r²SCAN gives LaTiTaO6 (space group P-31c, #163) (+1% biaxial strain in the (0001) plane, other dimensions held) (remark: without LO-TO splitting) a maximum zone-center phonon frequency (no LO-TO splitting) of 742 1/cm.
HSE06 predicts that MnNi2Al (space group Fm-3m, #225) has a computed electronic band gap of 0.00 eV.
GGA-PBEsol predicts that Ba2GeO4 (space group I4/mmm, #139) (-1% uniaxial strain along [001]) has a minimum optical phonon frequency ω_min at the Γ point (imaginary modes negative) of 103.3 1/cm.
MACE-MPA-0 (machine-learned potential) predicts that VFeIrPt (space group Pmmm, #47) has a volume per atom of 13.7 A^3/atom.
HSE06 predicts that BaMgO2 (space group P4/nmm, #129) has a ΔEf of -2.69 eV/atom.
r²SCAN gives LaLu3Se4F4 (space group Imm2) a hole conductivity effective mass (directional harmonic mean) of 0.570 m₀.
GGA-PBEsol predicts that LiHg2BSe4 (space group I-4, #82) (-1.5% biaxial strain in the (001) plane) (remark: doubtful) has a static k value of 16.4.
r²SCAN gives IrPtAl2 (space group Pmmm) a near-Fermi-level density of states (DOS, window half-width ≈ 0.2 eV) of 0.238 states/eV per atom, a ⟨vF⟩ of 9.297 10⁵ m/s, an orientationally averaged unscreened plasma frequency of 6.747 eV and a ρ × λ (directional average) of 11.51 10⁻¹⁶ Ω m².
r²SCAN predicts that Cd2Fe3Si (space group R-3m, #166) (+2.4% biaxial strain in the (0001) plane) has a minimum optical phonon frequency ω_min at the Γ point (imaginary modes negative) of 99.98 1/cm.
r²SCAN gives AuHg2BSe4 (space group I-4, #82) a volume per atom of 24.0 A^3/atom.
GGA-PBEsol gives Ca2AuN (space group R-3m, #166) a second-order elastic constant C33 of 110.2 GPa, a second-order elastic constant C44 of 32.45 GPa, a ν (Hill average) of 0.278, an isotropic aggregate VP of 4.113 km/s, an isotropic aggregate VS of 2.280 km/s and a θD from elastic constants of 280.7 K.
GGA-PBEsol predicts that BaCa2Mg (space group P4/mmm) has a second-order elastic constant C13 of 14.83 GPa, a second-order elastic constant C33 of 24.09 GPa, a second-order elastic constant C44 of 13.55 GPa, an orientationally averaged unscreened plasma frequency of 3.079 eV, an ωp (basal plane) of 3.118 eV and an unscreened plasma frequency along c of 2.998 eV.
rVV10 gives CuSeO3 (space group P-1) (remark: not the ground state; without LO-TO splitting) a maximum zone-center phonon frequency (no LO-TO splitting) of 720 1/cm.
AM05 gives LiLaPtSn (space group F-43m, #216) a hole conductivity effective mass (directional harmonic mean) of 0.259 m₀.
PET-OMAD-S (machine-learned potential) predicts that CaMg2NAs (space group P4/mmm, #123) has a minimum optical phonon frequency ω_min at the Γ point (imaginary modes negative) of -87.26 1/cm.
rVV10 gives PbTaNbO6 (space group Cm, #8) (remark: doubtful: it includes the strain energy of another functional's geometry) a ΔH_mix relative to PbNb2O6 (C2/m) and PbTa2O6 (C2/m) of -1.020 meV per atom.